First-principles data

[RPBE//rev-vdW-DF2] reaction SiHCl* → SiCl* + H* on Si-terminated ZrSi2(021) (axes c < a < b) (remark: not checked against measurements): reaction energy at infinite separation of the adsorbed species = -0.62 eV
[r2SCAN+rVV10//rev-vdW-DF2] F-transfer step from adsorbed CF3C(O)O to the Cu(111) surface, CF3C(O)O* → CF2C(O)O* + F* (remark: not checked against measurements): reaction energy at infinite separation of the adsorbed species = 0.48 eV
[r2SCAN+rVV10] amorphous HfSiO4, reaction Hf-O + HCl → Hf-Cl + H-O of one molecule with one Hf-O bond, lowest found in a search over such bonds (remark: this method missed its lab check on reaction energies; a learned potential made the glass; the search is unsure in glasses with a metal; the attacked bond doesn't fully break): energy of reaction from the separated gas molecule and glass, negative when energetically favored = -1.46 eV
[rev-vdW-DF2//r2SCAN+rVV10] bare Ru(0001), reaction Hf(NMe2)4 → Hf(NMe2)3* + NMe2* (Hf(NMe2)4 = tetrakis(dimethylamido)hafnium) at a full inhibitor layer of thiophene (bound by thiophene → C4H4S*; 2.5 per nm²), 1.57 nm² cell (remark: not checked against measurements): energy change of reaction from isolated reactants to adsorbed products = -0.02 eV